Relaxed structures from a DFT study of S substituting for Cu at the coincidence interface of Al-terminated θ-CuAl2(001) with N-terminated WC-type TaN(0001)

They can include metastable forms and reference structures, such as a clean host or a free molecule. Learned potentials proposed many of the starting structures, and made any amorphous part.

A periodic cell (Al70Cu34N60STa45), relaxed in r2SCAN with the first 48 atoms held:
210
Lattice="6.0007 6.0007 0 -12.0015 6.0007 0 1.5852 -1.3009 23.6396" pbc="T T T"
Al -7.888 7.92 0.048
Al -6.101 5.564 0.121
Cu -2.649 1.955 0.207
Cu -4.348 3.861 0.344
Cu -5.014 10.534 0.313
Cu 1.982 3.506 0.373
Ta 2.414 3.296 19.545
Ta -8.792 6.501 19.523
Ta 0.441 1.294 19.583
Ta -2.379 2.1 19.61
Ta -5.167 2.895 19.628
Ta -8.007 3.704 19.608
Ta -0.363 4.107 19.622
Ta 4.445 5.267 19.611
Ta -6.003 5.741 19.588
Ta 1.62 6.073 19.624
Ta -3.972 7.672 19.572
Ta -6.811 8.509 19.629
Ta -4.737 10.483 19.587
Ta -3.17 4.881 19.679
Ta -1.151 6.881 19.659
N 3.539 2.09 20.931
N -4.884 4.519 20.934
N -5.588 7.357 20.91
N 1.65 0.088 20.95
N -1.157 0.886 21.026
N -3.944 1.644 20.988
N 0.851 2.896 20.973
N -1.916 3.66 20.967
N 5.71 4.121 21.015
N 2.834 4.846 21.013
N -7.643 5.353 20.952
N 0.045 5.705 20.963
N -2.757 6.54 20.968
N -3.585 9.213 20.992
N -0.752 8.518 21.182
Al 0.135 -0.305 21.998
Al -0.708 2.571 22.012
Al -6.489 4.3 21.966
Al 3.184 6.413 22.008
Al -2.411 8.03 22.04
Al -5.239 8.851 21.987
Al 2.431 3.262 22.124
Cu -4.394 6.072 22.137
Al -8.789 6.513 22.086
Al 0.871 7.958 22.419
Cu -2.256 4.601 22.759
Al 0.235 5.35 22.809
Cu -0.275 2.612 0.234
Cu 0.579 7.702 0.613
Cu 4.323 4.432 0.696
Cu -1.973 4.699 0.67
Cu -8.532 5.197 0.696
Cu -5.386 7.99 0.726
Al -10.39 6.835 1.02
Al 2.28 5.94 1.441
Al -3.263 8.945 1.629
Al -3.915 6.044 1.712
Al -1.108 0.762 1.831
Al 0.136 4.301 2.13
Al -1.298 6.961 2.064
Al -5.948 3.807 2.239
Al -3.132 2.771 2.311
Al -7.168 6.751 2.293
Al -8.895 8.774 2.408
Al -5.996 9.883 2.407
Cu 0.806 1.964 3.025
Cu -8.109 4.628 3.095
Cu -2.142 4.866 3.145
Cu 3.916 4.877 3.24
Cu 0.836 7.623 3.187
Cu -5.083 7.718 3.16
Al -9.246 6.714 4.2
Al -1.179 2.772 4.321
Al 5.94 5.798 4.382
Al -3.102 6.839 4.403
Al 2.894 6.806 4.4
Al -4.145 9.794 4.365
Al -4.25 3.821 4.482
Al -6.103 5.677 4.469
Al -7.302 8.675 4.549
Al -1.194 8.699 4.474
Al 1.777 3.925 4.553
Al -0.134 5.767 4.578
Cu 0.848 1.821 5.55
Cu -8.223 4.813 5.506
Cu -5.153 7.798 5.525
Cu -2.202 4.792 5.563
Cu 3.863 4.807 5.739
Cu 0.845 7.816 5.746
Al -2.962 2.689 6.549
Al -1.071 0.829 6.707
Al -4.268 5.719 6.7
Al -10.208 5.876 6.683
Al -7.247 6.856 6.735
Al -6.093 9.784 6.716
Al -0.167 3.761 6.776
Al -6.276 3.873 6.768
Al 1.807 5.762 6.845
Al -1.254 6.812 6.837
Al -3.148 8.776 6.797
Al 2.785 2.752 6.874
Cu -8.337 4.837 7.938
Cu -5.165 7.756 7.928
Cu -2.159 4.776 8.006
Al 0.92 7.965 8.326
Al 3.995 4.866 8.419
Al -2.236 1.533 8.95
Al 0.507 1.652 8.865
Al -6.093 5.609 8.998
Al -8.816 6.902 9.025
Al -5.182 10.833 8.953
Al -3.292 6.707 9.052
Cu -6.971 8.691 9.204
Cu -1.083 9.155 9.184
Cu 2.39 3.258 9.322
S -3.508 3.421 9.308
Cu -0.103 4.085 9.268
Cu 1.838 5.883 9.336
Cu -0.853 6.585 9.333
Cu -3.539 9.122 9.341
Al -0.812 2.564 11.249
Al 4.021 3.654 11.227
Al -9.158 4.874 11.157
Al -7.174 6.914 11.219
Al -2.276 8.019 11.21
Al -5.178 8.904 11.192
Al 0.013 -0.24 11.256
Al 2.033 1.702 11.284
Al -6.314 4.083 11.307
Al 1.253 4.461 11.274
Al -1.509 5.217 11.261
Al -4.37 6.016 11.324
Al 3.147 6.532 11.349
Al 0.5 7.224 11.28
N -1.17 0.891 12.312
N 2.866 4.86 12.346
N -7.585 5.281 12.284
N -10.361 6.08 12.309
N -2.741 6.474 12.342
N -5.558 7.303 12.276
N -8.356 8.075 12.344
N -0.743 8.458 12.337
N -6.365 10.099 12.294
N 0.845 2.867 12.357
N -1.899 3.701 12.386
N -4.825 4.532 12.396
N 0.059 5.663 12.395
N 2.006 7.628 12.411
N -3.559 9.285 12.351
Ta 0.428 1.286 13.807
Ta -2.384 2.106 13.774
Ta -5.149 2.886 13.779
Ta 2.444 3.279 13.814
Ta -0.358 4.081 13.829
Ta -3.166 4.867 13.773
Ta 4.438 5.287 13.806
Ta -5.975 5.693 13.798
Ta 1.638 6.075 13.839
Ta -8.768 6.478 13.789
Ta -1.161 6.879 13.824
Ta -3.959 7.689 13.793
Ta -6.759 8.489 13.79
Ta -1.968 9.681 13.794
Ta -4.763 10.485 13.785
N 1.629 0.083 15.224
N -1.176 0.892 15.236
N -3.971 1.693 15.244
N 3.638 2.086 15.225
N 0.832 2.882 15.244
N -1.974 3.69 15.241
N 5.636 4.09 15.228
N -4.771 4.491 15.23
N 2.842 4.887 15.247
N -7.574 5.283 15.229
N -2.77 6.483 15.242
N -5.566 7.295 15.23
N -0.765 8.49 15.243
N -3.568 9.288 15.228
N 0.027 5.693 15.268
Ta 0.427 1.286 16.69
Ta -2.371 2.09 16.703
Ta -5.17 2.89 16.709
Ta 2.433 3.289 16.688
Ta -7.963 3.682 16.696
Ta -0.373 4.09 16.715
Ta -3.17 4.887 16.715
Ta 4.436 5.29 16.701
Ta -5.967 5.688 16.693
Ta 1.632 6.092 16.717
Ta -8.769 6.484 16.673
Ta -1.167 6.889 16.722
Ta -3.965 7.681 16.693
Ta -6.766 8.49 16.692
Ta -4.767 10.484 16.687
N 1.617 0.091 18.1
N -1.174 0.89 18.123
N -3.976 1.699 18.145
N 3.626 2.098 18.097
N 0.822 2.888 18.112
N 5.631 4.092 18.127
N -4.775 4.495 18.149
N 2.838 4.897 18.125
N -7.577 5.292 18.11
N 0.026 5.699 18.149
N -5.587 7.305 18.11
N -0.77 8.497 18.147
N -3.569 9.288 18.115
N -1.981 3.695 18.15
N -2.764 6.476 18.151

A periodic cell (Al70Cu34N60STa45), relaxed in r2SCAN with the first 48 atoms held:
210
Lattice="6.0007 6.0007 0 -12.0015 6.0007 0 1.5852 -1.3009 23.6396" pbc="T T T"
Al -7.888 7.92 0.048
Al -6.101 5.564 0.121
Cu -2.649 1.955 0.207
Cu -4.348 3.861 0.344
Cu -5.014 10.534 0.313
Cu 1.982 3.506 0.373
Ta 2.414 3.296 19.545
Ta -8.792 6.501 19.523
Ta 0.441 1.294 19.583
Ta -2.379 2.1 19.61
Ta -5.167 2.895 19.628
Ta -8.007 3.704 19.608
Ta -0.363 4.107 19.622
Ta 4.445 5.267 19.611
Ta -6.003 5.741 19.588
Ta 1.62 6.073 19.624
Ta -3.972 7.672 19.572
Ta -6.811 8.509 19.629
Ta -4.737 10.483 19.587
Ta -3.17 4.881 19.679
Ta -1.151 6.881 19.659
N 3.539 2.09 20.931
N -4.884 4.519 20.934
N -5.588 7.357 20.91
N 1.65 0.088 20.95
N -1.157 0.886 21.026
N -3.944 1.644 20.988
N 0.851 2.896 20.973
N -1.916 3.66 20.967
N 5.71 4.121 21.015
N 2.834 4.846 21.013
N -7.643 5.353 20.952
N 0.045 5.705 20.963
N -2.757 6.54 20.968
N -3.585 9.213 20.992
N -0.752 8.518 21.182
Al 0.135 -0.305 21.998
Al -0.708 2.571 22.012
Al -6.489 4.3 21.966
Al 3.184 6.413 22.008
Al -2.411 8.03 22.04
Al -5.239 8.851 21.987
Al 2.431 3.262 22.124
Cu -4.394 6.072 22.137
Al -8.789 6.513 22.086
Al 0.871 7.958 22.419
Cu -2.256 4.601 22.759
Al 0.235 5.35 22.809
Cu -0.267 2.602 0.237
Cu 0.59 7.692 0.605
Cu 4.338 4.406 0.687
Cu -1.977 4.693 0.664
Cu -8.526 5.16 0.693
Cu -5.397 7.984 0.742
Al -10.365 6.826 1.016
Al 2.301 5.924 1.403
Al -3.926 6.047 1.722
Al -3.285 8.935 1.652
Al -1.072 0.717 1.786
Al -1.305 6.955 2.033
Al 0.149 4.298 2.109
Al -5.966 3.794 2.221
Al -3.101 2.75 2.319
Al -7.175 6.742 2.291
Al -8.889 8.768 2.402
Al -5.978 9.9 2.42
Cu 0.805 1.949 3.021
Cu -8.119 4.616 3.102
Cu -2.13 4.87 3.123
Cu 0.835 7.601 3.143
Cu 3.915 4.881 3.207
Cu -5.103 7.718 3.205
Al -9.214 6.739 4.209
Al -1.185 2.759 4.354
Al -4.261 3.822 4.422
Al 5.92 5.802 4.419
Al -3.13 6.82 4.425
Al 2.886 6.781 4.42
Al -4.16 9.805 4.395
Al 1.809 3.9 4.542
Al -6.091 5.675 4.46
Al -0.118 5.717 4.544
Al -1.202 8.673 4.458
Al -7.286 8.694 4.56
Cu -8.19 4.777 5.503
Cu -2.183 4.785 5.518
Cu 0.82 1.815 5.553
Cu 0.822 7.732 5.648
Cu -5.189 7.798 5.602
Cu 3.897 4.798 5.72
Al -3.129 2.798 6.569
Al -10.12 5.929 6.627
Al -1.221 0.918 6.718
Al -4.247 5.695 6.699
Al -7.26 6.798 6.675
Al -6.013 9.96 6.659
Al 2.781 2.763 6.841
Al -0.16 3.719 6.817
Al -6.22 3.81 6.75
Al -1.306 6.795 6.797
Al -3.171 8.809 6.8
Al 1.893 5.602 6.864
Cu -2.15 4.726 7.984
Cu -8.249 4.848 7.971
Cu -5.182 7.836 8.002
Al 0.904 7.704 8.161
Cu -4.36 3.946 8.64
Al 0.452 1.557 8.905
Al 4.213 5.257 8.865
Al -4.831 10.837 8.89
Al -2.349 2.216 8.997
Al -8.836 6.991 8.984
Al -6.108 5.621 9.066
Al -3.383 6.528 9.088
Cu 2.242 3.373 9.242
Cu -0.781 9.154 9.2
Cu -0.276 3.982 9.322
Cu 1.782 5.87 9.339
Cu -0.927 6.56 9.319
Cu -3.268 9.02 9.324
S -6.736 8.472 9.618
Al 3.966 3.744 11.22
Al -9.153 4.883 11.169
Al 5.983 5.75 11.176
Al 0.518 7.232 11.242
Al -2.22 7.967 11.201
Al -5.071 8.906 11.242
Al 2.016 1.712 11.253
Al -0.818 2.553 11.283
Al -6.297 4.081 11.335
Al 1.227 4.483 11.273
Al -1.529 5.202 11.269
Al 3.165 6.558 11.273
Al -7.165 6.831 11.275
Al -4.385 6.013 11.361
N -1.178 0.897 12.303
N -7.59 5.262 12.325
N -10.371 6.083 12.297
N -5.549 7.307 12.3
N -8.351 8.086 12.305
N -0.741 8.461 12.349
N -6.359 10.096 12.259
N 0.844 2.877 12.358
N -1.908 3.706 12.408
N -4.821 4.533 12.42
N 2.845 4.883 12.362
N 0.049 5.673 12.391
N -2.744 6.472 12.354
N 2.011 7.63 12.4
N -3.547 9.296 12.371
Ta 0.426 1.288 13.797
Ta -2.386 2.107 13.775
Ta -5.148 2.885 13.785
Ta 2.443 3.283 13.807
Ta -0.357 4.085 13.833
Ta -3.164 4.869 13.789
Ta 4.437 5.295 13.793
Ta -5.976 5.696 13.819
Ta 1.638 6.08 13.831
Ta -8.774 6.487 13.786
Ta -1.158 6.88 13.828
Ta -3.958 7.692 13.805
Ta -6.762 8.498 13.774
Ta -1.969 9.681 13.807
Ta -4.769 10.496 13.781
N 1.626 0.089 15.221
N -1.176 0.895 15.232
N -3.971 1.694 15.245
N 3.638 2.091 15.219
N 0.832 2.884 15.242
N -1.974 3.692 15.247
N 5.633 4.093 15.22
N -4.771 4.493 15.241
N 2.841 4.89 15.242
N -7.578 5.286 15.236
N -5.569 7.302 15.234
N -0.765 8.491 15.249
N -3.57 9.292 15.234
N 0.028 5.696 15.27
N -2.77 6.485 15.25
Ta 0.426 1.288 16.687
Ta -2.371 2.091 16.703
Ta -5.17 2.891 16.712
Ta 2.433 3.291 16.685
Ta -7.964 3.684 16.701
Ta -0.372 4.091 16.716
Ta -3.17 4.888 16.72
Ta 4.436 5.292 16.696
Ta -5.968 5.69 16.698
Ta 1.633 6.093 16.716
Ta -8.77 6.488 16.672
Ta -1.167 6.89 16.725
Ta -3.966 7.684 16.697
Ta -6.767 8.493 16.689
Ta -4.769 10.487 16.686
N 1.617 0.093 18.099
N -1.174 0.89 18.122
N -3.976 1.699 18.146
N 3.626 2.1 18.096
N 0.823 2.889 18.111
N 5.63 4.093 18.125
N 2.838 4.897 18.124
N -7.579 5.293 18.112
N -5.588 7.308 18.112
N -0.77 8.498 18.149
N -3.57 9.29 18.116
N -1.98 3.696 18.152
N -4.776 4.496 18.152
N 0.027 5.699 18.15
N -2.764 6.477 18.153

A periodic cell (Al70Cu34N60STa45), relaxed in r2SCAN with the first 48 atoms held:
210
Lattice="6.0007 6.0007 0 -12.0015 6.0007 0 1.5852 -1.3009 23.6396" pbc="T T T"
Al -7.888 7.92 0.048
Al -6.101 5.564 0.121
Cu -2.649 1.955 0.207
Cu -4.348 3.861 0.344
Cu -5.014 10.534 0.313
Cu 1.982 3.506 0.373
Ta 2.414 3.296 19.545
Ta -8.792 6.501 19.523
Ta 0.441 1.294 19.583
Ta -2.379 2.1 19.61
Ta -5.167 2.895 19.628
Ta -8.007 3.704 19.608
Ta -0.363 4.107 19.622
Ta 4.445 5.267 19.611
Ta -6.003 5.741 19.588
Ta 1.62 6.073 19.624
Ta -3.972 7.672 19.572
Ta -6.811 8.509 19.629
Ta -4.737 10.483 19.587
Ta -3.17 4.881 19.679
Ta -1.151 6.881 19.659
N 3.539 2.09 20.931
N -4.884 4.519 20.934
N -5.588 7.357 20.91
N 1.65 0.088 20.95
N -1.157 0.886 21.026
N -3.944 1.644 20.988
N 0.851 2.896 20.973
N -1.916 3.66 20.967
N 5.71 4.121 21.015
N 2.834 4.846 21.013
N -7.643 5.353 20.952
N 0.045 5.705 20.963
N -2.757 6.54 20.968
N -3.585 9.213 20.992
N -0.752 8.518 21.182
Al 0.135 -0.305 21.998
Al -0.708 2.571 22.012
Al -6.489 4.3 21.966
Al 3.184 6.413 22.008
Al -2.411 8.03 22.04
Al -5.239 8.851 21.987
Al 2.431 3.262 22.124
Cu -4.394 6.072 22.137
Al -8.789 6.513 22.086
Al 0.871 7.958 22.419
Cu -2.256 4.601 22.759
Al 0.235 5.35 22.809
Cu -0.275 2.631 0.243
Cu 0.559 7.716 0.591
Cu 4.323 4.423 0.68
Cu -1.982 4.711 0.663
Cu -8.518 5.188 0.694
Cu -5.379 8.005 0.72
Al -10.361 6.839 1.028
Al 2.285 5.955 1.4
Al -3.932 6.048 1.716
Al -3.274 8.97 1.667
Al -1.067 0.733 1.755
Al -1.297 6.993 2.042
Al 0.152 4.336 2.117
Al -5.988 3.84 2.211
Al -3.07 2.789 2.32
Al -7.168 6.792 2.292
Al -8.895 8.797 2.406
Al -5.999 9.928 2.408
Cu 0.794 1.992 3.008
Cu -8.131 4.695 3.099
Cu -2.114 4.912 3.119
Cu 0.843 7.676 3.134
Cu 3.905 4.925 3.195
Cu -5.087 7.763 3.155
Al -9.252 6.813 4.264
Al -3.078 6.916 4.337
Al -1.178 2.82 4.374
Al -4.256 3.874 4.423
Al 5.91 5.863 4.388
Al 2.871 6.857 4.402
Al -1.189 8.765 4.441
Al -4.171 9.89 4.367
Al 1.779 3.95 4.538
Al -6.102 5.728 4.459
Al -0.105 5.807 4.557
Al -7.295 8.771 4.555
Cu -8.233 4.896 5.493
Cu -2.177 4.868 5.512
Cu -5.176 7.894 5.509
Cu 0.828 1.853 5.556
Cu 3.865 4.869 5.669
Cu 0.801 7.832 5.693
Al -3.05 2.791 6.549
Al -4.215 5.89 6.578
Al -7.267 6.955 6.709
Al -1.124 0.857 6.753
Al -0.108 3.796 6.812
Al -6.338 3.897 6.755
Al 1.908 5.765 6.836
Al -10.252 5.91 6.756
Al -1.33 6.908 6.825
Al -3.193 8.907 6.753
Al -6.205 9.9 6.831
Al 2.774 2.857 6.872
Cu -8.279 4.935 7.939
Cu -5.141 7.894 7.896
Cu -2.1 4.772 7.959
Cu -4.442 4.249 8.206
Al 0.802 7.828 8.242
Al 0.505 1.453 8.931
Al 4.176 5.197 8.895
Al -4.581 10.25 8.941
Al -2.205 2.175 8.962
Al -6.158 5.888 9.017
Al -8.817 6.971 9.037
Cu -1.831 8.828 8.97
Al -3.361 6.703 9.055
Cu -6.933 8.741 9.221
Cu 2.359 3.309 9.293
Cu -0.27 3.895 9.328
Cu 1.719 5.814 9.295
Cu -0.908 6.476 9.331
S -4.431 3.102 10.068
Al 4 3.679 11.243
Al -6.306 4.079 11.247
Al -9.161 4.878 11.171
Al 6.001 5.717 11.154
Al -2.275 7.987 11.224
Al -5.2 8.901 11.211
Al 2.007 1.694 11.283
Al -0.818 2.532 11.313
Al 1.236 4.461 11.272
Al -1.512 5.194 11.292
Al -4.393 6.039 11.347
Al 3.174 6.512 11.277
Al -7.193 6.895 11.256
Al 0.535 7.228 11.259
N -1.173 0.878 12.311
N -7.59 5.27 12.3
N -10.376 6.066 12.306
N -5.574 7.304 12.304
N -8.369 8.075 12.345
N -0.729 8.462 12.305
N -3.55 9.25 12.262
N -6.366 10.096 12.301
N 0.842 2.86 12.369
N -1.911 3.692 12.413
N -4.849 4.562 12.442
N 2.851 4.857 12.358
N 0.057 5.656 12.401
N -2.741 6.457 12.353
N 2.028 7.58 12.444
Ta 0.424 1.272 13.804
Ta -2.389 2.091 13.784
Ta -5.15 2.882 13.776
Ta 2.439 3.271 13.818
Ta -0.361 4.073 13.841
Ta -3.172 4.863 13.786
Ta 4.437 5.283 13.801
Ta -5.987 5.693 13.816
Ta 1.638 6.061 13.847
Ta -8.778 6.472 13.791
Ta -1.157 6.875 13.821
Ta -3.961 7.682 13.795
Ta -6.766 8.488 13.794
Ta -1.967 9.673 13.781
Ta -4.768 10.479 13.775
N 1.624 0.075 15.223
N -1.177 0.885 15.24
N 3.634 2.081 15.23
N 0.829 2.874 15.249
N 5.635 4.085 15.228
N -4.776 4.489 15.241
N -7.582 5.276 15.232
N -2.771 6.48 15.245
N -5.57 7.295 15.237
N -0.766 8.487 15.239
N -3.569 9.283 15.222
N -3.973 1.685 15.25
N -1.978 3.686 15.251
N 2.841 4.88 15.253
N 0.023 5.689 15.274
Ta 0.424 1.281 16.69
Ta -2.373 2.086 16.707
Ta -5.172 2.887 16.71
Ta 2.431 3.285 16.69
Ta -7.965 3.678 16.693
Ta -0.375 4.086 16.718
Ta -3.172 4.885 16.719
Ta 4.435 5.286 16.7
Ta -5.97 5.685 16.697
Ta 1.63 6.088 16.72
Ta -8.771 6.48 16.674
Ta -1.169 6.886 16.722
Ta -3.966 7.679 16.693
Ta -6.767 8.487 16.693
Ta -4.769 10.48 16.685
N 1.616 0.088 18.101
N -1.175 0.887 18.125
N -3.978 1.697 18.147
N 3.625 2.096 18.099
N 0.821 2.886 18.114
N 5.631 4.09 18.128
N 2.837 4.894 18.127
N -7.579 5.289 18.111
N -5.588 7.305 18.112
N -0.772 8.496 18.147
N -3.569 9.287 18.115
N -1.982 3.694 18.153
N -4.777 4.494 18.151
N 0.024 5.698 18.151
N -2.765 6.475 18.152

A periodic cell (Al70Cu34N60STa45), relaxed in r2SCAN with the first 48 atoms held:
210
Lattice="6.0007 6.0007 0 -12.0015 6.0007 0 1.5852 -1.3009 23.6396" pbc="T T T"
Al -7.888 7.92 0.048
Al -6.101 5.564 0.121
Cu -2.649 1.955 0.207
Cu -4.348 3.861 0.344
Cu -5.014 10.534 0.313
Cu 1.982 3.506 0.373
Ta 2.414 3.296 19.545
Ta -8.792 6.501 19.523
Ta 0.441 1.294 19.583
Ta -2.379 2.1 19.61
Ta -5.167 2.895 19.628
Ta -8.007 3.704 19.608
Ta -0.363 4.107 19.622
Ta 4.445 5.267 19.611
Ta -6.003 5.741 19.588
Ta 1.62 6.073 19.624
Ta -3.972 7.672 19.572
Ta -6.811 8.509 19.629
Ta -4.737 10.483 19.587
Ta -3.17 4.881 19.679
Ta -1.151 6.881 19.659
N 3.539 2.09 20.931
N -4.884 4.519 20.934
N -5.588 7.357 20.91
N 1.65 0.088 20.95
N -1.157 0.886 21.026
N -3.944 1.644 20.988
N 0.851 2.896 20.973
N -1.916 3.66 20.967
N 5.71 4.121 21.015
N 2.834 4.846 21.013
N -7.643 5.353 20.952
N 0.045 5.705 20.963
N -2.757 6.54 20.968
N -3.585 9.213 20.992
N -0.752 8.518 21.182
Al 0.135 -0.305 21.998
Al -0.708 2.571 22.012
Al -6.489 4.3 21.966
Al 3.184 6.413 22.008
Al -2.411 8.03 22.04
Al -5.239 8.851 21.987
Al 2.431 3.262 22.124
Cu -4.394 6.072 22.137
Al -8.789 6.513 22.086
Al 0.871 7.958 22.419
Cu -2.256 4.601 22.759
Al 0.235 5.35 22.809
Cu -0.269 2.595 0.197
Cu 0.6 7.697 0.607
Cu 4.34 4.426 0.704
Cu -1.96 4.694 0.652
Cu -8.516 5.201 0.703
Cu -5.361 7.992 0.722
Al -10.376 6.837 1.011
Al 2.297 5.922 1.45
Al -3.247 8.963 1.649
Al -3.889 6.048 1.695
Al -1.075 0.767 1.833
Al 0.15 4.238 2.095
Al -1.267 6.975 2.055
Al -5.919 3.833 2.237
Al -3.061 2.793 2.312
Al -7.132 6.769 2.299
Al -8.874 8.773 2.4
Al -5.959 9.895 2.418
Cu 0.851 1.936 3.035
Cu -8.067 4.65 3.105
Cu -2.093 4.885 3.119
Cu 0.893 7.65 3.138
Cu 3.951 4.883 3.228
Cu -5.04 7.722 3.167
Al -9.2 6.747 4.25
Al -1.13 2.759 4.306
Al 5.966 5.816 4.421
Al -3.038 6.847 4.392
Al 2.946 6.819 4.409
Al -4.114 9.836 4.368
Al -4.195 3.84 4.461
Al 1.857 3.909 4.507
Al -6.05 5.696 4.479
Al -0.061 5.765 4.458
Al -1.141 8.703 4.459
Al -7.251 8.692 4.554
Cu -8.151 4.825 5.506
Cu -2.107 4.805 5.534
Cu -5.104 7.811 5.532
Cu 0.885 1.812 5.604
Cu 3.945 4.83 5.718
Cu 0.899 7.766 5.652
Al -3.029 2.81 6.626
Al -0.023 3.879 6.582
Al -6.149 3.86 6.735
Al -4.173 5.728 6.665
Al -10.162 5.832 6.698
Al -3.098 8.815 6.713
Al -1.127 0.913 6.759
Al 1.95 5.685 6.841
Al -1.18 6.79 6.774
Al -7.177 6.884 6.759
Al -6.104 9.789 6.753
Al 2.823 2.833 6.9
Cu -8.206 4.817 7.938
Cu -5.019 7.81 7.95
Cu -2.006 4.729 7.994
Al 0.916 7.753 8.199
Cu -4.293 4.022 8.622
Al 4.22 5.015 8.76
Al -4.878 10.519 8.945
Al 0.456 1.263 8.966
Al -2.456 1.833 9.003
Al -8.832 6.869 9.025
Al -6.103 5.798 9.084
Al -3.375 6.437 9.128
Cu -6.673 3.324 9.186
Cu -6.915 8.622 9.194
Cu -3.119 8.908 9.245
Cu 2.467 3.243 9.309
Cu 1.902 5.876 9.338
Cu -0.997 6.782 9.324
S -0.409 4.054 9.607
Al 4.019 3.673 11.228
Al -9.174 4.881 11.162
Al 5.98 5.717 11.203
Al -7.184 6.912 11.24
Al 0.515 7.239 11.24
Al -2.255 8 11.243
Al -5.149 8.887 11.173
Al 1.999 1.711 11.266
Al -0.906 2.476 11.271
Al 1.309 4.476 11.273
Al -1.596 5.274 11.308
Al 3.164 6.528 11.314
Al -6.309 4.102 11.353
Al -4.403 6.021 11.38
N -1.191 0.871 12.34
N 0.804 2.878 12.312
N -7.601 5.283 12.305
N -10.389 6.084 12.301
N -5.567 7.315 12.31
N -8.372 8.08 12.339
N -3.568 9.284 12.331
N -6.37 10.093 12.3
N -1.924 3.705 12.378
N -4.831 4.536 12.429
N 2.862 4.866 12.378
N 0.04 5.662 12.353
N -2.763 6.486 12.38
N 2.001 7.624 12.406
N -0.75 8.466 12.354
Ta 0.412 1.287 13.797
Ta -2.401 2.104 13.78
Ta -5.159 2.885 13.788
Ta 2.427 3.278 13.808
Ta -0.371 4.082 13.812
Ta -3.177 4.868 13.793
Ta 4.427 5.287 13.813
Ta -5.99 5.7 13.819
Ta 1.624 6.074 13.829
Ta -8.785 6.483 13.787
Ta -1.167 6.882 13.832
Ta -3.971 7.697 13.808
Ta -6.772 8.495 13.792
Ta -1.981 9.685 13.8
Ta -4.778 10.491 13.78
N 1.616 0.087 15.222
N -1.185 0.893 15.238
N -3.981 1.691 15.245
N 3.625 2.089 15.224
N 0.818 2.885 15.238
N -1.982 3.691 15.242
N 5.627 4.091 15.231
N -4.781 4.493 15.242
N 2.83 4.887 15.248
N -7.587 5.286 15.235
N -5.576 7.301 15.239
N -0.773 8.493 15.248
N -3.577 9.293 15.233
N 0.018 5.691 15.264
N -2.777 6.486 15.252
Ta 0.419 1.288 16.687
Ta -2.377 2.09 16.705
Ta -5.175 2.89 16.714
Ta 2.425 3.29 16.686
Ta -7.97 3.683 16.7
Ta -0.378 4.09 16.711
Ta -3.175 4.888 16.721
Ta 4.429 5.291 16.702
Ta -5.974 5.69 16.699
Ta 1.626 6.092 16.716
Ta -8.777 6.487 16.673
Ta -1.172 6.889 16.725
Ta -3.971 7.684 16.698
Ta -6.773 8.492 16.694
Ta -4.774 10.486 16.687
N 1.613 0.093 18.1
N -1.177 0.89 18.124
N -3.979 1.698 18.146
N 3.621 2.099 18.097
N 0.818 2.889 18.111
N 5.628 4.093 18.128
N 2.834 4.897 18.125
N -7.582 5.293 18.112
N 0.023 5.698 18.149
N -5.591 7.307 18.113
N -0.774 8.498 18.149
N -3.572 9.29 18.116
N -1.983 3.695 18.151
N -4.779 4.496 18.152
N -2.767 6.476 18.153
